DFT results

## orthorhombic PtSi (010) (space group Pnma, no. 62), 3.6 Å slab
PBEsol results
surface energy: 1.4 J/m2